{"compound": "a-InGaZnO₄ model prepared by cooling at 270 K/ps", "system": "O atom (bonded to 1 In and 2 Ga; 3.05 Å from the defect) at an O vacancy holding one H (charge -1; as H on metal; the missing O was bonded to 1 In, 1 Ga and 2 Zn; nearest metals Zn at 1.8 Å, In at 2.0 Å, Ga at 2.2 Å, Zn at 2.3 Å and In at 3.4 Å)", "method": "LAK on r²SCAN geometries", "remark": "such values missed their lab check; a learned potential made the glass; it may ionize in a larger cell; metals trap two of the electrons, and in HSE06 such forms are almost never as stable as charge +1; includes a lasting rearrangement of the glass", "quadrupole coupling C_Q of ¹⁷O [MHz]": 4.48}
{"compound": "amorphous SiO₂ with a surface OH density of 4.1 nm⁻²", "system": "band of the O-H stretch of hydrogen-bonded OH bonded to Si (the higher in wavenumber of 2 such; one mode per cell) at the reacting site before the step O-H* + SiH3(NiPr2) → O-SiH3* + HNiPr2, cell covering 1.5 square nanometres", "method": "rev-vdW-DF2", "remark": "not checked against measurements; one small patch, and a learned potential made the glass", "infrared intensity (per cell, field normal to the surface) [km/mol]": 0.0}